orthorhombic GeS(100) contacted by cubic Pd(111) by r²SCAN+rVV10 with HSE06 band edges (remark: this method failed a lab check: a barrier's change between two metals on one substrate) → electron barrier 0.83 eV, hole barrier 0.85 eV
KNbO3/LaScO3 on LaScO3(001) by a dielectric-dependent hybrid + SOC → hole barrier from the first layer into the second 0.278 eV, calculated first layer's gap 2.785 eV, calculated second layer's gap 6.168 eV
tetragonal Sr2ZnN2(110) contacted by tetragonal Pd4S(001) by r²SCAN+rVV10 with HSE06 band edges (remark: this method failed a lab check: a barrier's change between two metals on one substrate) → electron barrier 0.65 eV, hole barrier 0.97 eV
GaSb–GaAsSb (Sb fraction 0.5625) heterointerface on a (110) GaSb substrate by HSE06 + SOC → electron barrier from the first layer into the second -0.639 eV, hole barrier from the first layer into the second 0.110 eV, calculated first layer's gap 0.593 eV, calculated second layer's gap 0.064 eV
VRh on diamond(110) by r²SCAN with HSE06 band edges (remark: this method failed its lab check) → electron barrier 4.30 eV, hole barrier 0.99 eV
Tl on InP(110) by r²SCAN with HSE06 band edges (remark: this method failed a lab check: a barrier's change between two contacts on one III–V crystal; this method failed a lab check: a barrier's change between two nitrides or other such compounds on Si or Ge) → electron barrier 0.37 eV, hole barrier 0.96 eV
ScPd2Ga on 4H-SiC(0001) by r²SCAN → interface energy 1.38 J/m²
PdBi2 on ZnO(000-1) by r²SCAN with HSE06 band edges (remark: this method failed its lab check) → electron barrier 0.76 eV, hole barrier 1.74 eV
hexagonal Ru2B3(10-10)/tetragonal CdGeAs2(101) by r²SCAN+rVV10 → shortest distance across 2.04 Å, interface dipole 0.40 eV
cubic InP(110)/tetragonal AgInS2(110) heterojunction, coincidence cell 2 by r²SCAN+rVV10 (remark: not checked against measurements) → valence offset (film less substrate) 0.22 eV, conduction offset (film less substrate) 0.48 eV
Pnnm RuP2(010) on Fm-3m CaO(100) by r²SCAN+rVV10 → work of separation 0.48 J/m², shortest distance across 3.11 Å, interface dipole 0.90 eV
Fm-3m CoSi2(111) on R-3 ZnTiO3(0001) by r²SCAN+rVV10 → shortest distance across 1.78 Å, interface dipole 1.56 eV
orthorhombic LaOS(201)/cubic PbSe(100) by r²SCAN+rVV10 → work of separation 0.66 J/m², shortest distance across 2.28 Å, interface dipole -0.40 eV
Hg0.0625Mg0.9375S0.625Te0.375–InAlAs (In fraction 0.8125) heterointerface on a (110) InP substrate by HSE06 + SOC (remark: this method failed a lab check: barrier for electrons) → electron barrier from the first layer into the second -0.884 eV
P213 RuSi(100) on P42/mmc PtS(001) by r²SCAN+rVV10 → work of separation 2.31 J/m², shortest distance across 2.32 Å, interface dipole -0.80 eV
monoclinic GdNbO4(110) contacted by cubic TmIn3(100) by r²SCAN+rVV10 with HSE06 band edges (remark: this method failed a lab check: a barrier's change between two metals on one substrate; 4f levels left out) → electron barrier 0.83 eV, hole barrier 4.35 eV
RhTe2/monolayer PtS2 by r²SCAN+rVV10 with HSE06 band edges (remark: this method failed a lab check: a barrier's change between two contacts, against spectra) → electron barrier 0.876 eV, hole barrier 1.775 eV
Nb2AlC on ZnO(0001) by r²SCAN with HSE06 band edges (remark: this method failed its lab check) → electron barrier 0.01 eV, hole barrier 2.49 eV
Cu(001) coating on SrSnO3(001) by r²SCAN+rVV10 with HSE06 band edges → electron barrier 0.48 eV
trigonal SrSb2O6(10-11)/rhombohedral NaHoS2(0001) by r²SCAN+rVV10 → work of separation 0.57 J/m², shortest distance across 2.20 Å, interface dipole 2.31 eV
cubic ZrIr3(111)/rhombohedral Ba3V2O8(0001) by r²SCAN+rVV10 (remark: this method failed a lab check: work of separation) → work of separation 1.13 J/m²
Hg0.3125Zn0.6875S/ZnS0.125Se0.875 on GaAs(001) by HSE06 + SOC → electron barrier from the first layer into the second 0.631 eV, hole barrier from the first layer into the second -0.240 eV, calculated first layer's gap 1.971 eV, calculated second layer's gap 2.362 eV
ScRu on ZnO(000-1) by r²SCAN → interface energy -2.83 J/m²
cubic TmMg(100)/hexagonal Nb3Se4(10-10) by r²SCAN+rVV10 → work of separation 2.17 J/m², shortest distance across 2.68 Å, contact potential -1.87 eV